DFT results

Cu₄ZnAl [Amm2], slab: large | DFT-r2SCAN | Ead of H using r²SCAN: -0.19 eV | r²SCAN adsorption energy of CH₃: 0.75 eV
NiAuBi3 [P63mc], (0001) surface, slab: large | DFT-r2SCAN | Ead of H using r²SCAN: -0.08 eV | r²SCAN adsorption energy of CO: -1.22 eV | r2SCAN adsorption energy of H relative to that of CO: 1.14 eV
LuNi₃Cu₂ [R3m], slab: large | DFT-r2SCAN | Ead of H using r²SCAN: -0.88 eV
Ta₄Nb₂Al₇(0001) [R3̄m], slab: large | DFT-r2SCAN | Ead of H using r²SCAN: -0.57 eV
NiP [Pbca], (010) surface | DFT-r2SCAN | Ead of H using r²SCAN: -0.29 eV | r²SCAN adsorption energy of CH₃: 0.05 eV | r2SCAN adsorption energy of H relative to that of CH₃: -0.34 eV
Ni9Zn2Ga6Al [P6/mmm], (0001) surface | DFT-r2SCAN | Ead of H using r²SCAN: -0.77 eV | r²SCAN adsorption energy of CH₃: 0.27 eV | r2SCAN adsorption energy of H relative to that of CH₃: -1.04 eV
Li₇Ta₁₁N₁₆(0 0 1) [P2/m] | DFT-r2SCAN | Ead of H using r²SCAN: -0.37 eV
NbMn₆FeAs₂(0 0 1) [P4mm], slab: large | DFT-r2SCAN | Ead of H using r²SCAN: -0.21 eV | Ead of S using r²SCAN: -1.23 eV | r2SCAN-calculated ΔΔE_ads(H − S): 1.01 eV
LuZrN₂(0 0 1) [P4/nmm], slab: large | DFT-r2SCAN | Ead of H using r²SCAN: 0.12 eV
Hf8Ti24CuC20S16 [P-3m1], (0001) surface | DFT-r2SCAN | Ead of H using r²SCAN: -0.13 eV | r²SCAN adsorption energy of OH: 0.90 eV | r2SCAN adsorption energy of H relative to that of OH: -1.03 eV
ScTiCN [P4/nmm], (001) surface, slab: large | DFT-r2SCAN | Ead of H using r²SCAN: -0.06 eV
NiCu6Zn8 [Pm-3m], (110) surface, slab: large | DFT-r2SCAN | Ead of H using r²SCAN: -0.34 eV | Ead of S using r²SCAN: -1.67 eV | r2SCAN-calculated ΔΔE_ads(H − S): 1.33 eV
Ir₂₄Ge₂O₃(0 0 1) [P1̄], slab: large | DFT-r2SCAN | Ead of H using r²SCAN: -0.77 eV | r²SCAN adsorption energy of OOH: 4.07 eV | r2SCAN adsorption energy of H relative to that of OOH: -4.84 eV
CoNi₄Sb₄Te(0001) [P3m1] | DFT-r2SCAN | Ead of H using r²SCAN: 0.28 eV | Ead of S using r²SCAN: 0.56 eV | r2SCAN-calculated ΔΔE_ads(H − S): -0.28 eV
HfTi₃C₃N(011̄8) [R3m] | DFT-r2SCAN | Ead of H using r²SCAN: -0.36 eV | r²SCAN adsorption energy of NH₂: -0.71 eV | r2SCAN adsorption energy of H relative to that of NH₂: 0.35 eV
cobalt monoboride(2 1 0) [Pnma], slab: large | DFT-r2SCAN | Ead of H using r²SCAN: -0.32 eV | Ead of Cl using r²SCAN: -0.70 eV | r2SCAN-calculated ΔΔE_ads(H − Cl): 0.38 eV
ScAsTe [P213], (100) surface, slab: large | DFT-r2SCAN | Ead of H using r²SCAN: 0.44 eV | r²SCAN adsorption energy of CO: -0.72 eV | r2SCAN adsorption energy of H relative to that of CO: 1.16 eV
Ni₄TlPb₄Bi₈(0 1 0) [P2₁], slab: large | DFT-r2SCAN | Ead of H using r²SCAN: 0.62 eV
ThGa(0 0 1) [I4₁/amd], slab: large | DFT-r2SCAN | Ead of H using r²SCAN: -0.51 eV | Ead of N using r²SCAN: -1.66 eV | r2SCAN-calculated ΔΔE_ads(H − N): 1.15 eV
Hf3Os2Bi2 [I4/mmm], (001) surface, slab: large | DFT-r2SCAN | Ead of H using r²SCAN: 1.18 eV
ScTa2C3 [Immm], (010) surface, slab: large | DFT-r2SCAN | Ead of H using r²SCAN: -0.27 eV
Ni3CuZn4 [P4/mmm], (201) surface | DFT-r2SCAN | Ead of H using r²SCAN: -0.59 eV | r²SCAN adsorption energy of CH₃: 0.67 eV | r2SCAN adsorption energy of H relative to that of CH₃: -1.26 eV
Cu4NiIn3Te8 [P-4], (112) surface, slab: large | DFT-r2SCAN | Ead of H using r²SCAN: -0.13 eV | r²SCAN adsorption energy of CO: -0.76 eV | r2SCAN adsorption energy of H relative to that of CO: 0.63 eV
K₂InCr₂HfSe₈(1 0 0) [C2/m] | DFT-r2SCAN | Ead of H using r²SCAN: 0.04 eV | r²SCAN adsorption energy of OH: 0.63 eV | r2SCAN adsorption energy of H relative to that of OH: -0.59 eV
Pd₂Te₃(0001) [R3̄], slab: large | DFT-r2SCAN | Ead of H using r²SCAN: 0.16 eV | r²SCAN adsorption energy of CO: -1.27 eV | r2SCAN adsorption energy of H relative to that of CO: 1.43 eV
LaAg₂Cd₈In(2 1 0) [I4₁/amd], slab: large | DFT-r2SCAN | Ead of H using r²SCAN: -0.16 eV
TlCu2Te2 [I4/mmm], (001) surface, slab: large | DFT-r2SCAN | Ead of H using r²SCAN: 0.84 eV
NiPd₃Hg₂Al₃(0 0 1) [Amm2], slab: large | DFT-r2SCAN | Ead of H using r²SCAN: 0.34 eV | Ead of O using r²SCAN: 1.74 eV | r2SCAN-calculated ΔΔE_ads(H − O): -1.40 eV
Rh₃Pt₄As₄P₁₀(1 0 0) [P2₁/c], slab: large | DFT-r2SCAN | Ead of H using r²SCAN: -0.46 eV | Ead of S using r²SCAN: -0.05 eV | r2SCAN-calculated ΔΔE_ads(H − S): -0.42 eV
Li2Au3 [P4/m], (121) surface, slab: large | DFT-r2SCAN | Ead of H using r²SCAN: -0.04 eV | Ead of S using r²SCAN: -0.89 eV | r2SCAN-calculated ΔΔE_ads(H − S): 0.85 eV
Cu₆Si(0 0 1) [Cmcm], slab: large | DFT-r2SCAN | Ead of H using r²SCAN: 0.24 eV
NiCu₂Sn₃(213̄0) [P6₃/mmc], slab: large | DFT-r2SCAN | Ead of H using r²SCAN: -0.38 eV | Ead of S using r²SCAN: -1.12 eV | r2SCAN-calculated ΔΔE_ads(H − S): 0.74 eV